Simulation summary

Compound; System; Method; Remark; Et − Ev (+5/+4), a-InGaZn4O7 [eV]
N_O defect near the interface between amorphous HfO2 and the amorphous InGaZn4O7 beneath it; within non-crystalline InGaZn4O7, 6.7 Å from interface no. 1; HISS; "one site in one model; a metastable level in HSE06; the glass itself may hold the carrier; includes a wider rearrangement of the stack; an unsure charge correction; its depth differs with its charge; the same calculation in HSE06 missed its lab check"; 2.43